First-principles data

[MACE-MPA-0 (machine-learned potential)] trigonal Cr3Fe3N2 (space group No. 150), 1 + 1 superlattice: bulk modulus = 207 GPa
[Stillinger-Weber (force field)] Hg2SeS (space group P-4m2), 3 + 3 superlattice: bulk modulus = 59 GPa
[PET-MAD-S 1.6 (machine-learned potential)] BaPtInGe2 (space group I4mm): bulk modulus = 77 GPa
[MACE-MPA-0 (machine-learned potential)] triclinic Bi2TaNbO8 (space group No. 2), 2 + 2 superlattice: bulk modulus = 94 GPa
[PET-OMat-S (machine-learned potential)] tetragonal Ru2Ni4Al2C (space group No. 123): bulk modulus = 191 GPa
[PET-MAD-S 1.6 (machine-learned potential)] monoclinic Hg2ZnCdS4 (space group No. 6), 2 + 2 superlattice: bulk modulus = 60 GPa
[DFT-PBEsol] orthorhombic PtAuAl (space group No. 65), 1 + 1 superlattice: bulk modulus = 178 GPa
[optB88-vdW] HP3-SiS2: bulk modulus = 34 GPa
[DFT-PBEsol] trigonal Zr2CuAsP (space group No. 156), 2 + 2 superlattice: bulk modulus = 142 GPa
[Stillinger-Weber (force field)] orthorhombic Zn4TeSSe2 (space group No. 17), 2 + 2 superlattice: bulk modulus = 78 GPa
[PET-OMat-S (machine-learned potential)] Ni2ZnHgGa2 (space group Pmmm), 1 + 1 superlattice: bulk modulus = 93 GPa
[MACE-MPA-0 (machine-learned potential)] cubic Ta6RhSb (space group No. 200), 1 + 1 superlattice: bulk modulus = 268 GPa
[PET-MAD-S 1.6 (machine-learned potential)] hcp Ag (space group P63/mmc): bulk modulus = 82 GPa; vs experiment: Ag (Fm-3m): bulk modulus = 100 GPa (approximate value)
[PET-MAD-S 1.6 (machine-learned potential)] hexagonal La2AuZnSi2 (space group No. 187): bulk modulus = 75 GPa
[SevenNet-l3i5 (machine-learned potential)] tetragonal Lu6Al2CO (space group No. 123), 1 + 1 superlattice: bulk modulus = 98 GPa
[SevenNet-l3i5 (machine-learned potential)] Yb2Eu2Bi2O (space group I4/mmm), 1 + 1 superlattice: bulk modulus = 49 GPa